Relaxed structures from a DFT study of Hf on Zr's site next to N on O's site in ZrO2 (P21/c); on the O site with 4 Zr at 2.15 to 2.27 Å

They can include metastable forms, forms that only their symmetry keeps from distorting, and reference structures, such as a clean host or a free molecule. Many lattices were held, and may come from another functional. Learned potentials proposed many of the starting structures, and made any amorphous part.

A supercell with the defect (1 Hf, 1 N, 95 O and 47 Zr atoms, charge -1), relaxed in r2SCAN:
144
Lattice="-4.2917 -10.4497 -5.2508 4.2917 -10.4497 5.2508 -11.1685 5.2249 5.2802" pbc="T T T"
Zr -3.391 -10.228 -3.729
O -4.962 -9.106 -2.723
O -4.487 -11.788 -2.506
O -4.484 -6.566 -2.497
O -2.617 -14.767 -1.829
O -7.77 -9.551 -1.815
O -2.614 -9.543 -1.83
O -2.614 -4.33 -1.835
Zr -6.058 -10.67 -1.512
Zr -6.052 -5.438 -1.511
Zr -3.82 -13.28 -1.104
Zr -8.971 -8.058 -1.087
Zr -3.818 -8.058 -1.094
O -2.115 -17.384 -0.78
O -7.255 -12.162 -0.784
O -2.108 -12.156 -0.789
O -12.414 -6.938 -0.762
O -7.255 -6.935 -0.783
O -2.108 -6.936 -0.788
O -0.266 -19.639 -0.078
O -5.386 -14.401 -0.116
O -0.238 -14.401 -0.122
O -10.544 -9.183 -0.099
O -5.391 -9.179 -0.105
O -0.245 -9.177 -0.123
O -10.527 -3.956 -0.099
O -0.233 -3.954 -0.126
O -5.379 -3.949 -0.115
O -4.916 -11.721 0.129
O -10.067 -6.502 0.144
O -4.916 -6.496 0.131
O -3.046 -13.962 0.797
O -8.2 -8.734 0.808
O -3.048 -8.74 0.802
O -13.354 -3.534 0.807
O -8.19 -3.517 0.808
O -3.039 -3.511 0.797
Zr -1.335 -18.071 1.114
Zr -6.495 -12.846 1.117
Zr -1.336 -12.842 1.108
Zr -11.645 -7.614 1.129
Zr -6.491 -7.617 1.119
Zr -1.332 -7.62 1.107
Zr -11.656 -2.4 1.11
Zr -6.484 -2.393 1.115
Zr -1.331 -2.378 1.086
Zr -4.244 -15.456 1.53
Zr 0.903 -15.459 1.516
Zr -9.411 -10.232 1.54
Zr -4.253 -10.23 1.536
Zr 0.912 -10.231 1.528
Zr -9.401 -5.003 1.541
Zr -4.244 -5.001 1.527
Zr 0.912 -5.009 1.524
Zr -4.253 0.222 1.533
O -2.531 -16.567 1.842
O -2.543 -11.353 1.842
O -7.686 -11.343 1.841
O -7.689 -6.126 1.849
O -2.538 -6.13 1.839
O -7.687 -0.902 1.845
O -2.539 -0.897 1.84
O -12.848 -6.131 1.866
O -5.804 -14.333 2.515
O -0.661 -14.334 2.504
O -10.978 -9.095 2.531
O -5.817 -9.103 2.521
O -0.67 -9.109 2.509
O -10.975 -3.887 2.524
O -5.815 -3.885 2.51
O -0.665 -3.881 2.503
O -5.82 1.344 2.522
O -5.328 -17.014 2.761
O -5.349 -11.789 2.762
O -0.203 -11.791 2.751
O -10.485 -11.736 2.779
O -10.499 -6.559 2.772
O -5.346 -6.562 2.76
O -0.197 -6.569 2.752
O -10.505 -1.345 2.766
O -5.348 -1.34 2.76
O -3.468 -14.767 3.43
O -8.567 -14.745 3.44
O 1.662 -9.57 3.442
O -8.625 -9.534 3.432
O -3.478 -9.546 3.431
O -8.63 -4.325 3.438
O -3.472 -4.321 3.42
O -8.631 0.9 3.437
Zr -6.919 -15.9 3.742
Zr -6.93 -10.676 3.75
Zr -1.766 -10.668 3.739
Zr -1.766 -5.444 3.736
Zr -12.076 -10.673 3.759
Zr -12.072 -5.441 3.758
Zr -6.917 -5.445 3.751
Zr -12.07 -0.224 3.753
Zr -6.926 -0.233 3.757
Zr -9.871 -13.307 4.14
Zr 0.501 -13.268 4.149
Zr -4.678 -13.282 4.161
Zr -9.834 -8.056 4.17
Zr -4.684 -8.054 4.167
Zr 0.478 -8.065 4.155
Zr -9.825 -2.83 4.174
Zr -4.678 -2.834 4.162
Zr -9.836 2.391 4.168
O -8.118 -12.159 4.471
O -2.967 -12.158 4.471
O 2.2 -12.16 4.452
O -8.129 -6.93 4.483
O -2.973 -6.931 4.473
O -8.124 -1.715 4.466
O -1.099 -9.181 5.139
O -6.245 -3.949 5.123
O -6.253 -9.182 5.15
O -10.943 -11.724 5.402
O -5.774 -11.726 5.391
O -0.622 -11.719 5.381
O -10.933 -6.496 5.402
O -5.792 -6.497 5.39
O -0.63 -6.493 5.381
O -10.934 -1.27 5.399
O -5.768 -1.278 5.393
O -10.922 3.968 5.383
O -3.897 -3.517 6.047
O -9.062 -8.747 6.064
O -3.909 -8.745 6.056
O 1.232 -8.726 6.066
O -9.08 -3.51 6.072
O -9.061 1.708 6.072
Zr -7.353 -7.616 6.383
Zr -2.205 -7.609 6.376
Zr -7.327 -2.428 6.42
Zr -5.111 -10.235 6.79
Zr -5.147 -4.976 6.818
O -8.56 -11.363 7.11
O -8.563 -6.138 7.119
O -3.398 -6.149 7.125
O -8.559 -0.911 7.127
O -6.687 -9.125 7.775
N -6.682 -3.888 7.809
O -6.212 -6.598 8.02
Hf -7.739 -5.394 8.974
